Simulation summary

* orthorhombic Zr3BN (Cmcm): r²SCAN number of 4d electrons per zirconium atom in filled states 2.8, band center ε_4d − EF of occupied Zr states -2.17 eV, number of 2p electrons per boron atom in filled states 2.6, band center ε_2p − EF of occupied B states -2.01 eV, number of 2p electrons per nitrogen atom in filled states 4.1, band center ε_2p − EF of occupied N states -4.67 eV